[DFT-r2SCAN] BaPd2Bi2 (P21/m), slab: large (remark: +0.84 eV on another face): r²SCAN adsorption energy difference ΔE_H − ΔE_CO = 1.07 eV
[DFT-r2SCAN] Sn29Ni16La12Sr4Sb3 (Cmm2): r²SCAN adsorption energy difference ΔE_H − ΔE_CO = 1.46 eV
[DFT-r2SCAN] keithconnite (Pd20Te7): r²SCAN adsorption energy difference ΔE_H − ΔE_CO = 1.24 eV